pristine (-111) facet of m-HfO$_2$, C atom (bonded to H, 2 C and Ru; one of 7 alike) of intact adsorbed Ru(EtCp)2, adsorbed at an areal density of 0.76/nm²; r2SCAN ΔSCF on r2SCAN+rVV10 geometries (remark: not checked against measurements); core-level C 1s binding-energy shift (relative to C bonded to H, 2 C and Ru in gaseous Ru(EtCp)2, a mean over 7 such atoms) 0.19 eV; initial-state part of the C 1s shift (relative to C bonded to H, 2 C and Ru in gaseous Ru(EtCp)2, a mean over 7 such atoms) 1.01 eV; final-state (screening) part of the C 1s shift (relative to C bonded to H, 2 C and Ru in gaseous Ru(EtCp)2, a mean over 7 such atoms) -0.82 eV
gaseous ZrCpBr3, name: tribromo(cyclopentadienyl)zirconium; binary-encounter-Bethe (BEB) theory on G0W0 levels//ωB97X-D3(BJ) (remark: not checked against measurements); peak total electron-impact ionisation cross-section 28.8 Å²; electron energy at which the ionization cross section peaks 66 eV